GeSb2Se4, nanosheet, two layers, turned 180°, Se over Ge; HSE06 hybrid DFT; theoretical bandgap 0.00 eV
SmBiO2Br2 [P4mm], 1 + 1 superlattice; HSE06+D3(BJ); maximum local spin moment 4.909 μ_B
ZrSrAs2 [P63/mmc]; HSE06 hybrid DFT; electronic density of states near the Fermi level (within about 0.4 eV) 0.120 states/eV per atom
NiPdFe3Co [Pm]; DFT (PBEsol); mass per unit volume 9.299 g/cm^3; mean nearest-neighbour (NN) spacing 2.471 Å; unit-cell edge length a 4.398 Å; lattice parameter b 2.565 Å; unit-cell parameter c 6.200 Å; lattice parameter β (conventional cell) 91.20 °
SnCeO4 [R-3m], 1 + 1 superlattice; PET-OMat-S (machine-learned potential); volume 12.6 Å^3/atom
Cr3Co [Pm-3n]; DFT (PBEsol); volume 10.9 Å^3/atom
BaPbZn2Sb2F2 [P21/m], 2 + 2 superlattice; vdW-DF-C09; E_form -1.43 eV per atom
ordered NbTaAl0.5Ga0.5 [P-6m2], 1 + 1 superlattice; WC (remark: doubtful: it includes the strain energy of another functional's geometry); E_form -0.18 eV per atom